First-principles data

At the GW (G0W0 from PBE) level, HfSiN2O (P21) shows a computed band gap of 4.9 eV.
According to PET-OMAD-S (machine-learned potential), WTiO₄ (Pmn2₁) (ε_biax = -2% in the (001) plane) has a volume of 11 Å³/atom.
According to revPBE, an ultrathin sheet of Ba₃ICl₅ has an electron effective mass of 0.59 m_e.
At the mBJ level, Mg₂ZnO₃ (P3m1) (-2.4% equibiaxial strain in (0001), other strain components zero) shows a computed smallest direct gap of 3.845 eV.
At the r²SCAN level, CuAl (Pm-3m) shows a density of states within about 0.2 eV of the Fermi level of 0.290 states/eV per atom and a mean Fermi velocity of 9.107 10⁵ m/s.
According to PBEsol, W₂ReO₉ (P4/mmm) has a volume of 14 Å³/atom.
At the PBEsol level, BiAlO₃ (R3m) (ε_biax = -1.5% in the (0001) plane) shows a hole mass (harmonic mean over directions) of 1.381 m_e, an energy relative to the unstrained cell of 6.338 meV/atom and a mean in-plane stress, positive in tension of -5.978 GPa.
According to MACE-MPA-0 (machine-learned potential), Ge₂Si₅C₅ (Cm) (external pressure of 3 GPa) (remark: doubtful: it relaxed to a cell whose proportions differ from the given one's by over 8%) has a volume of 12 Å³/atom.
According to PBE, Hf2Ti3O10 (R-3m) (at 5 GPa) has a volume of 10 Å³/atom.
At the PBEsol level, Cu₂InGaO₄ (P-3m1) shows a formation energy of -1.2 eV/atom.
At the PBEsol level, HfTa₅C₆ (P-3m1) (uniaxial strain ε = +1.2% along [0001]) shows a computed band gap of 0.0 eV.
According to PBEsol, Ta₂NbC₃ (Immm) (uniaxial strain ε = -1.2% along [100]) has a volume of 11 Å³/atom.